[r2SCAN] hexagonal antiperovskite Ba3SbN: energy of formation = -1.09 eV per atom
[r2SCAN+rVV10] Fe5AsN4 [Pmm2]: volume = 11.6 Å³ per atom
[r2SCAN] MgTi2Se3 [P6_3/mmc, hexagonal]: largest atomic moment = 1.32 μB, magnetisation = 0.00 T, size of the spin polarisation at Fermi level = 0.00 %, lead of parallel spins over the best other order = -96 meV per magnetic atom
[r2SCAN] La5GdTh8Pu [P3m1, trigonal]: net moment = 0.00 μB per atom
[r2SCAN] Fe2PdAg [P4/mmm]: density = 9.62 g/cm³, energy above competing phases = -4 meV/atom, cohesive energy = 4.15 eV/atom, states at Fermi level = 0.46 per eV per atom
[r2SCAN] Ti4FeC3 [Pmma, orthorhombic], spin-restricted: volume = 11.3 Å³ per atom
[r2SCAN] Be2SiO2NF [P2_1/m, monoclinic]: volume = 9.0 Å³ per atom
[r2SCAN] MnTe2 [Fd-3m, cubic]: energy of formation = -0.39 eV per atom [expt.: MnTe2 (Pa-3): formation enthalpy = -125.6 kJ/mol]
[HSE06] Be3WMo2N6 [Cm, monoclinic]: calculated least direct gap = 2.08 eV
[r2SCAN+rVV10] Si3BP5 [C2/m]: density = 2.68 g/cm³, energy above competing phases = 86 meV/atom, cohesive energy = 4.43 eV/atom, states at Fermi level = 0.13 per eV per atom
[r2SCAN+U] YCrNbO6 [P2/c, monoclinic] (remark: the magnetic order is undecided): largest atomic moment = 2.12 μB, magnetisation = 0.23 T, size of the spin polarisation at Fermi level = 100 %, lead of parallel spins over the best other order = 0.0 meV per magnetic atom
[r2SCAN] ScZn2Ge3 [P3m1, trigonal]: density = 5.66 g/cm³, energy above competing phases = 38 meV/atom, cohesive energy = 3.38 eV/atom, states at Fermi level = 0.14 per eV per atom